First-principles data

Task: estimate the HSE result for Cd2GeP4Sn [I-4, #82].
Answer: a 5.845 Å, lattice parameter c 11.23 Å, mass density 4.676 g/cm3, average nearest-neighbour interatomic distance 2.420 Å, smallest first-neighbour distance of tin 2.515 Å and d_max from Sn to its first coordination shell 2.515 Å